First-principles data

amorphous HfO2 surface with an OH density of 6.7 nm⁻², reaction O-H* + HfCl4 → O-HfCl3* + HCl at a full inhibitor layer of 1,2,4-triazole (bound by triazole + OH* → C2H2N3* + H2O; 4.2 per nm²), less one molecule per cell,, 1.19 nm² cell by r2SCAN+rVV10 (remark: not checked against measurements; one patch of a glass that a learned potential made; other bonds change too) → E(separated products) − E(separated reactants) -0.49 eV
TiN(111), with a full layer of NH in the places of the next N, reaction MoF6 → MoF5* + F*, 0.93 nm² cell by r2SCAN+rVV10 (remark: not checked against measurements) → ΔE_rxn (separated reactants → adsorbed products, surface annealed) -1.87 eV
Cu(100) (clean surface), reaction HfCl4 → HfCl3* + Cl* at a full inhibitor layer of butanethiol (bound by BuSH → C4H9S* + ½ H2; 5.9 per nm²), 1.01 nm² cell by optB88-vdW//r2SCAN+rVV10 (remark: not checked against measurements; includes a rearrangement of the surface; the inhibitors move aside, over an unknown barrier) → energy change of reaction from isolated reactants to adsorbed products 0.87 eV
H/Si(110) (1 H on each first-layer Si), reaction Si-H* + Ge2H6 → Si-GeH3* + GeH4, 1.25 nm² cell by HSE06-D3(BJ)//r2SCAN+rVV10 (remark: not checked against measurements) → reaction energy (from the separated reactants to the separated products, with the product in its lowest form found) -0.18 eV
amorphous SiO2 surface with an OH density of 4.1 nm⁻², reaction O-[C3H9Si]* + AlH3(NMe3) → O-AlH2(NMe3)* + [C3H9Si]H (AlH3(NMe3) = trihydrido(trimethylamine)aluminium) at a full inhibitor layer of (dimethylamino)trimethylsilane (bound by SiMe3(NMe2) + H* → SiC3H9* + C2H7N; 2.8 per nm²), less one molecule per cell,, 1.45 nm² cell by HSE06-D3(BJ)//r2SCAN+rVV10 (remark: not checked against measurements; one patch of a glass that a learned potential made; the slab has a lower form) → energy change of reaction from isolated reactants to adsorbed products -0.96 eV, E(separated products) − E(separated reactants) -0.36 eV
W(110) (clean surface), reaction [C2H5S]* + Hf(NMe2)4 → NMe2* + [C2H5S]Hf(NMe2)3 (Hf(NMe2)4 = tetrakis(dimethylamido)hafnium) at a full inhibitor layer of diethyl disulfide (bound by Et2S2 → 2 C2H5S*; 2.7 per nm²), less one molecule per cell,, 1.48 nm² cell by optB88-vdW//r2SCAN+rVV10 (remark: not checked against measurements) → energy change of reaction from isolated reactants to adsorbed products -0.43 eV, E(separated products) − E(separated reactants) 0.94 eV
hydroxylated (0001) surface of hexagonal La2O3 with 10.0 OH groups per nm², reaction [C4H9S]* + MoCl5 → Cl* + [C4H9S]MoCl4 at a full inhibitor layer of butanethiol (bound by BuSH + OH* → C4H9S* + H2O; 5.8 per nm²), less one molecule per cell,, 1.20 nm² cell by HSE06-D3(BJ)//r2SCAN+rVV10 (remark: not checked against measurements; in the adsorbed product the ligand only bridges to the surface; other bonds change too; the slab has a lower form; the surface has many forms, and lower ones may exist) → energy change of reaction from isolated reactants to adsorbed products -1.46 eV
bare Ru(0001), reaction SiC2H5Cl2* → SiCH3Cl* + CH2* + Cl* at a full inhibitor layer of dichlorodimethylsilane (bound by SiMe2Cl2 → SiC2H5Cl2* + ½ H2; 2.5 per nm²), 1.57 nm² cell by RPBE//r2SCAN+rVV10 (remark: r2SCAN+rVV10 missed its lab check on layers' densities and losses; other bonds change too; some of the layer's molecules broke further as it was packed; the products may lie far above their lowest places) → ΔE_rxn to the adsorbed products -0.76 eV
bare Mo(110), reaction C4H11OSi* → CH3* + C3H8OSi* at a full inhibitor layer of methoxytrimethylsilane (bound by SiMe3(OMe) → SiC4H11O* + ½ H2; 2.6 per nm²), 1.54 nm² cell by RPBE//r2SCAN+rVV10 (remark: r2SCAN+rVV10 missed its lab check on layers' densities and losses; other bonds change too; the products may lie far above their lowest places) → ΔE_rxn to the adsorbed products 0.59 eV
amorphous MoO3 with 4.1 OH per nm² (a model of molybdenum's native oxide), reaction O-H* + MoO2Cl2 → O-MoO2Cl* + HCl at a full inhibitor layer of pyridine (bound by pyridine → C5H4N* + H*; 2.0 per nm²), less one molecule per cell,, 1.46 nm² cell by HSE06-D3(BJ)//r2SCAN+rVV10 (remark: not checked against measurements; one patch of a glass that a learned potential made) → E(separated products) − E(separated reactants) -0.46 eV